Simulation summary

ScRh₆As₄ (scandium rhodium arsenide) in #187, neutral Va_Rh (4-fold site), 33-atom supercell, referenced to the pure elements
functional: optB88-vdW
remark: doubtful: it includes the strain energy of another functional's geometry
formation energy: 0.34 eV

Ga₄P₃As in #9, neutral Hᵢ, 32-atom supercell, referenced to the pure elements
functional: HSE06 hybrid DFT
remark: doubtful: it includes the strain energy of another functional's geometry
formation energy: 2.33 eV

intermetallic Sc₄Ga₅Al in #83, neutral Va_Ga (4-fold site), 30-atom supercell, referenced to the pure elements
functional: r2SCAN meta-GGA
formation energy: 1.99 eV

4H-BaCrO₃, neutral Va_O (site 2 of 2), 40-atom supercell, referenced to the pure elements
functional: r2SCAN meta-GGA
remark: not the ground state; doubtful: it includes the strain energy of another functional's geometry
formation energy: 2.62 eV